[r2SCAN, against HSE06's band edges] zinc orthotitanate (P4322), oxygen vacancy (VO): O vacancy's donor level below the conduction-band bottom = 1.34 eV, defect's deepest level, from the nearer band edge = 1.34 eV